DFT results

At the the study of adsorption in HSE06 (starting from r²SCAN's structures) level, Ca4Sb2S(100) [I-42d, #122] (remark: at this coverage) shows a ΔE_H* (HSE06) of 0.48 eV.
According to the study of adsorption in HSE06 (starting from r²SCAN's structures), the (102) surface of CdBeTe2 [I-42d] has a ΔE_H* (HSE06) of 1.43 eV.